DFT results

According to r²SCAN, LaNiSi (I4_1md) has a reflection dip wavelength λ_dip of 460 nm and a reflectivity at the bottom of the spectral dip of 39 %.
According to r²SCAN, AuSi2As4 (I-42m) has a reflection dip wavelength λ_dip of 440 nm and a reflectivity at the bottom of the spectral dip of 36 %.
At the r2SCAN+rVV10 level, RhSnS3 (P2_1/m) shows a reflection dip wavelength λ_dip of 580 nm and a reflectivity at the bottom of the spectral dip of 38 %.
At the r²SCAN level, Nb12Ga3Sn (Pmmm) shows a reflection dip wavelength λ_dip of 480 nm and a reflectivity at the bottom of the spectral dip of 53 %.
At the r²SCAN level, LaRh2Ge2 (I4/mmm) shows a reflection dip wavelength λ_dip of 550 nm and a reflectivity at the bottom of the spectral dip of 41 %.
At the r²SCAN level, tin monophosphide (I4mm) shows a reflection dip wavelength λ_dip of 700 nm and a reflectivity at the bottom of the spectral dip of 32 %.
At the r2SCAN+U level, Ca2NiO4 (I4/mmm) shows a reflection dip wavelength λ_dip of 650 nm and a reflectivity at the bottom of the spectral dip of 15 %.
According to r2SCAN+rVV10, Sr2BiAs2 (P4/mbm) has a reflection dip wavelength λ_dip of 570 nm and a reflectivity at the bottom of the spectral dip of 44 %.
According to r2SCAN+rVV10, Ba2NiBiN (P4/mmm) has a reflection dip wavelength λ_dip of 500 nm and a reflectivity at the bottom of the spectral dip of 34 %.
According to r²SCAN, YZrNi4 (F-43m) has a reflection dip wavelength λ_dip of 450 nm and a reflectivity at the bottom of the spectral dip of 54 %.
According to r²SCAN, Sr2RhAg (P2_1/m) has a reflection dip wavelength λ_dip of 470 nm and a reflectivity at the bottom of the spectral dip of 47 %.
At the r²SCAN level, HfCoZnAl (F-43m) shows a reflection dip wavelength λ_dip of 430 nm and a reflectivity at the bottom of the spectral dip of 46 %.